polar orthorhombic hafnia in Pca2₁, F atom occupying an O lattice site next to a N atom occupying an O lattice site (F_O–N_O), charge -1, spin 1/2, on the O site with 3 Hf at a mean 2.10 Å and the O site with 4 Hf at a mean 2.18 Å, about C1 symmetry, nucleus: O with 4 Hf at 2.11 to 2.21 Å, 2.14 Å from the atom with the most spin / DD-PBE0 on HSE06 geometries (remark: this charge is never the stable one; the electron may be partly the host's own) / isotropic ¹⁷O hyperfine coupling a -9.41 MHz / axial ¹⁷O hyperfine coupling b (A∥ = a + 2b) -7.32 MHz / quadrupole coupling eQVzz/h of ¹⁷O 0.88 MHz / net spin on the atom (in its Voronoi cell) 0.096 electrons
cubic yttria in Ia-3, Co atom occupying an Y lattice site (Co_Y), charge -2, spin 1, on the Y site with 6 O at a mean 2.28 Å, about C1 symmetry, nucleus: O with 1 Co at 2.01 Å and 3 Y at 2.23 to 2.30 Å, 2.01 Å from the atom with the most spin / DD-PBE0 on HSE06 geometries / isotropic ¹⁷O hyperfine coupling a -3.49 MHz / axial ¹⁷O hyperfine coupling b (A∥ = a + 2b) 1.17 MHz / quadrupole coupling eQVzz/h of ¹⁷O -1.86 MHz / net spin on the atom (in its Voronoi cell) 0.008 electrons